Computed values

When Se2Te5Zn7 [R3m, #160] is calculated with PBEsol0+SOC, the computed band gap is 1.81 eV.
When BaMgZn2 [Fm-3m, #225] is calculated with HSE06, the computed band gap is 0.00 eV.
When AlAs3GaIn [P3m1, #156] ([0001] axis strained uniaxially by +1.5%) is calculated with SCAN0, the computed band gap is 1.72 eV.
We ran optB88-vdW on Rh2Ni4In2BC [I4/mmm] and found that its computed band gap is 0.00 eV.
We ran HSE06 on AsB7N2P4 [R3m, #160] and found that its computed band gap is 1.42 eV.
We ran HSE06 on La2LiO6Ru [C2/m, #12] (remark: not the ground state) and found that its computed band gap is 2.27 eV.
When Na2Fe2OTe2 [I4/mmm] (on the lattice of Na2Fe2OSe2) is calculated with HSE06 (remark: doubtful), the computed band gap is 0.82 eV.
When ordered SnS0.25Se0.25Te0.5 [R3m, #160] ((11-20) in-plane biaxial strain of +1.2%) is calculated with r2SCAN, the computed band gap is 0.23 eV.
We ran HSE12s on RhNiP [F-43m] and found that its computed band gap is 0.00 eV.
We ran PBEsol+DMFT on Co2MnNi2 [C2/m, #12] and found that its computed band gap is 0.00 eV.
We ran r2SCAN on AgAsAuCs4P [Cm, #8] and found that its computed band gap is 1.12 eV.
When Ag2Sr3Zn [P2/m, #10] is calculated with HSE12, the computed band gap is 0.00 eV.